DFT results

Task: estimate the DFT-r2SCAN result for NiSi (space group Pnma) (MnP-type structure, axes b < a < c, in tension along [001], other stresses relaxed).
Answer: length of the most stretched Ni–Ni bond at 0% tensile strain 2.686 Å, length of the most stretched Ni–Ni bond at 1% tensile strain 2.702 Å, length of the most stretched Ni–Ni bond at 2.5% tensile strain 2.725 Å, length of the most stretched Ni–Ni bond at 5% tensile strain 2.768 Å, length of the most stretched Ni–Ni bond at 7.5% tensile strain 2.792 Å and length of the most stretched Ni–Ni bond at 10% tensile strain 2.844 Å

Q: What does DFT-r2SCAN give for cubic nickel monoaluminide (NiAl) (space group Pm$\bar{3}$m, cubic) (fully relaxed (123)[$\bar{1}$$\bar{1}$1] shear deformation)?
A: The bond length d of the most stretched Ni–Ni pair at a shear strain of 0% is 2.860 Å, the bond length d of the most stretched Ni–Ni pair at a shear strain of 1.4% is 2.885 Å, the bond length d of the most stretched Ni–Ni pair at a shear strain of 3.5% is 2.923 Å, the bond length d of the most stretched Ni–Ni pair at a shear strain of 7% is 2.989 Å, the bond length d of the most stretched Ni–Ni pair at a shear strain of 10.5% is 3.056 Å and the bond length d of the most stretched Ni–Ni pair at a shear strain of 14% is 3.125 Å.